{"compound": "orthorhombic copper germanium selenide", "method": "r2SCAN", "abs. cross section per particle volume (small sphere in water, 400–700 nm) [μm²/μm³]": 10, "abs. cross section per particle volume (small sphere in water, 700–1350 nm) [μm²/μm³]": 6.1}
{"compound": "C10H12N4O5S", "space_group": "P1", "method": "r2SCAN+rVV10", "mean Bader charge on carbon atoms [e]": 0.78, "mean Bader charge on hydrogen atoms [e]": 0.26, "mean Bader charge on oxygen atoms [e]": -1.20, "mean Bader charge on nitrogen atoms [e]": -1.30, "mean Bader charge on sulfur atoms [e]": 0.26}
{"compound": "Ba3Sn2Sb4", "space_group": "C2/c", "method": "r2SCAN+rVV10", "hole effective mass mh* at 12° from [001] [m_e]": 0.15, "hole eff. mass (12° from bc-plane normal) [m_e]": 0.91, "hole eff. mass (b direction) [m_e]": 1.1}
{"compound": "RbCaGeBr5", "space_group": "C2/c", "method": "r2SCAN+rVV10 shifted to the HSE06 gap", "energy at which direct absorption first reaches 1 per micrometre [eV]": 4.11, "computed optical absorption onset relative to Eg [eV]": 0.07, "energy at which direct absorption first reaches 10 per micrometre [eV]": 4.26, "direct-transition absorption coefficient α(589 nm) [per μm]": 0.00, "ideal solar cell efficiency for a 0.5 μm thick absorber with direct absorption only [%]": 0.0}
{"compound": "Hf2CuGe", "space_group": "P2_1/m", "method": "r2SCAN", "free-carrier plasma energy without interband screening [eV]": 3.80, "unscreened plasma energy (minimum over polarisation directions) [eV]": 2.93, "lowest plasmon frequency [eV]": 17.45, "solar absorptivity of the opaque material [%]": 48, "luminous transmittance of a 10 nm thick film [%]": 36, "width of the energy range where the principal components of Re ε differ in sign [eV]": 0.00}
{"compound": "Sr2Ti6O11N2", "space_group": "Cm", "method": "r2SCAN", "average atomic basin volume of strontium from Bader analysis [Å3]": 17.7, "average atomic basin volume of titanium from Bader analysis [Å3]": 7.1, "average atomic basin volume of oxygen from Bader analysis [Å3]": 13.9, "average atomic basin volume of nitrogen from Bader analysis [Å3]": 14.7}
{"compound": "HfCu5Au6", "space_group": "Immm", "method": "r2SCAN", "occupation n_5d per Hf atom": 3.1, "band center ε_5d − EF of occupied Hf states [eV]": -3.62, "occupation n_3d per Cu atom": 9.8, "band center ε_3d − EF of occupied Cu states [eV]": -2.67, "occupation n_5d per Au atom": 9.7, "band center ε_5d − EF of occupied Au states [eV]": -5.07}
{"compound": "CsLiTl2Cl8", "space_group": "R32", "method": "HSE06", "computed minimum direct band gap [eV]": 3.56, "computed band gap including spin-orbit coupling [eV]": 3.48, "computed direct band gap with SOC [eV]": 3.54}
{"compound": "CeNiIn", "space_group": "P-62m", "method": "r2SCAN", "net magnetic moment μ [μB per atom]": 0.00}
{"compound": "Ca2Rh5GaP2", "space_group": "P4/mbm", "method": "r2SCAN", "mean Bader charge on calcium atoms [e]": 1.34, "mean Bader charge on rhodium atoms [e]": -0.48, "mean Bader charge on gallium atoms [e]": 0.25, "mean Bader charge on phosphorus atoms [e]": -0.27}
{"compound": "Zr2ZnN", "space_group": "P6_3/mmc", "method": "r2SCAN", "wavelength of the dip in R(λ) [nm]": 560, "reflectance R(λ_dip) [%]": 47}
{"compound": "ScHfCu2Ge2", "space_group": "P3m1", "method": "r2SCAN", "interband ε2 at 3 eV": 15, "interband ε2 at 5 eV": 11}
{"compound": "RaNi4O8", "space_group": "R-3m", "method": "r2SCAN+U shifted to the HSE06 gap", "computed optical absorption onset relative to Eg [eV]": 0.31, "energy at which direct absorption first reaches 10 per micrometre [eV]": 2.63, "direct-transition absorption coefficient α(589 nm) [per μm]": 1.6, "ideal solar cell efficiency for a 0.5 μm thick absorber with direct absorption only [%]": 19.7}
{"compound": "YZrNbN3", "space_group": "P2_1/m", "method": "r2SCAN", "free-carrier plasma energy without interband screening [eV]": 2.52, "unscreened plasma energy (minimum over polarisation directions) [eV]": 1.70, "lowest plasmon frequency [eV]": 13.94, "solar absorptivity of the opaque material [%]": 61, "luminous transmittance of a 10 nm thick film [%]": 47, "width of the energy range where the principal components of Re ε differ in sign [eV]": 0.00}
{"compound": "NbRuIrZn", "space_group": "F-43m", "method": "r2SCAN", "reflectance at 450 nm [%]": 59, "reflectance at 550 nm [%]": 55, "reflectance at 633 nm [%]": 55, "reflectance at 650 nm [%]": 55}
{"compound": "In3Ga", "space_group": "Pmmn", "method": "r2SCAN", "reflectance at 450 nm [%]": 86, "reflectance at 550 nm [%]": 85, "reflectance at 633 nm [%]": 86, "reflectance at 650 nm [%]": 86}
{"compound": "LiI2Br", "space_group": "P1", "method": "HSE06", "computed band-gap energy [eV]": 1.92}
{"compound": "KGdNb6Cl18", "space_group": "R3", "method": "r2SCAN+rVV10", "occupation n_3p per K atom": 6.0, "DOS-weighted average of E − E_VBM over occupied K 3p states [eV]": -14.26, "occupation n_5d per Gd atom": 1.6, "occupation n_4f per Gd atom": 7.1, "DOS-weighted average of E − E_VBM over occupied Gd 4f states [eV]": -5.59, "occupation n_4d per Nb atom": 3.8}
{"compound": "MnNiSn", "space_group": "F-43m", "method": "r2SCAN", "total DOS at the Fermi energy calculated with SOC [per eV per atom]": 0.60}
{"compound": "Na2Ga2O2SeS", "space_group": "Pm", "method": "r2SCAN shifted to the HSE06 gap", "energy at which direct absorption first reaches 1 per micrometre [eV]": 3.62, "computed optical absorption onset relative to Eg [eV]": 0.11, "energy at which direct absorption first reaches 10 per micrometre [eV]": 4.48, "direct-transition absorption coefficient α(589 nm) [per μm]": 0.00, "ideal solar cell efficiency for a 0.5 μm thick absorber with direct absorption only [%]": 0.8}
{"compound": "HfTiSn", "space_group": "P-62m", "method": "r2SCAN", "interband ε2 at 3 eV": 17, "interband ε2 at 5 eV": 8.0}
{"compound": "KCd2MnBr8", "space_group": "P-1", "method": "r2SCAN+U+rVV10", "local magnetic moment on Mn [Bohr magnetons]": 4.09}
{"compound": "CsNiInCl6", "space_group": "P312", "method": "r2SCAN+U+rVV10 shifted to the HSE06 gap", "long-wavelength index of refraction": 1.69, "high-frequency dielectric constant ε∞": 2.86, "index of refraction n for 589 nm light": 1.72, "static electronic birefringence": 0.011, "birefringence at 589 nm": 0.014, "Abbe number": 38}
{"compound": "Ag8ZnGa2", "space_group": "C2/m", "method": "r2SCAN", "Ag 4d partial density of states at the Fermi level per eV per Ag atom": 0.042, "Zn 3d partial density of states at the Fermi level per eV per Zn atom": 0.004, "Ga 4s partial density of states at the Fermi level per eV per Ga atom": 0.087, "Ga 4p partial density of states at the Fermi level per eV per Ga atom": 0.46}
{"compound": "TiCr", "space_group": "P63/mmc", "method": "r2SCAN", "abs. cross section per particle volume (small sphere in water, 400–700 nm) [μm²/μm³]": 11, "abs. cross section per particle volume (small sphere in water, 700–1350 nm) [μm²/μm³]": 3.7}
{"compound": "PdAuBi6", "space_group": "R-3", "method": "r2SCAN+rVV10", "occupation n_4d per Pd atom": 9.3, "band center ε_4d − EF of occupied Pd states [eV]": -3.37, "occupation n_5d per Au atom": 9.6, "band center ε_5d − EF of occupied Au states [eV]": -4.98, "occupation n_6s per Bi atom": 1.9, "band center ε_6s − EF of occupied Bi states [eV]": -10.89}
{"compound": "Sc2Mn3Ru", "space_group": "P6_3/mmc", "system": "recoil-free γ-ray resonance absorption by ruthenium-99", "method": "r2SCAN", "Ru Mössbauer isomer shift with respect to ruthenium metal [mm/s]": 0.10, "Ru quadrupole coupling constant [mm/s]": -0.51, "zz component of the Ru electric-field-gradient tensor in its principal axis system [×10²¹ V/m²]": -6.55, "asymmetry parameter η of the Ru EFG tensor": 0.95}
{"compound": "Ni2VO3(PO4)", "space_group": "Cm", "method": "r2SCAN+U", "second-order elastic constant C11 [GPa]": 232, "second-order elastic constant C12 [GPa]": 81.9, "second-order elastic constant C13 [GPa]": 103, "second-order elastic constant C22 [GPa]": 190, "second-order elastic constant C23 [GPa]": 117, "second-order elastic constant C33 [GPa]": 214}
{"compound": "TlSc3(BO3)4", "space_group": "R32", "method": "r2SCAN", "hull distance [meV per atom]": 21, "cohesive energy of the solid [eV per atom]": 6.51, "crystallographic density Dx [g/cm³]": 4.42, "spin-orbit-corrected formation energy per atom [eV per atom]": -2.853}
{"compound": "Mg3In8", "space_group": "C2/m", "method": "r2SCAN", "resistivity–mean free path product along the worst axis [×10⁻¹⁶ Ω m²]": 11.6}
{"compound": "Sr3Mg4Ga4", "space_group": "Immm", "method": "r2SCAN", "zz component of the Mg electric-field-gradient tensor in its principal axis system [×10²¹ V/m²]": -0.47, "asymmetry parameter η of the Mg EFG tensor": 0.43, "magnitude of CQ(Mg) [MHz]": 2.25, "highest Mg NQR frequency [MHz]": 0.652}
{"compound": "Ca2RuSnN", "space_group": "P4/mmm", "method": "r2SCAN", "remark": "metallic, and in good metals electrons carry most of the heat", "ratio of bulk modulus to shear modulus": 1.95, "speed of longitudinal sound waves [km s⁻¹]": 4.93, "shear sound velocity [km s⁻¹]": 2.72, "Debye sound velocity vD [km s⁻¹]": 3.03, "Debye temperature TD [K]": 335, "minimal lattice thermal conductivity (k_min) [W/mK]": 0.79}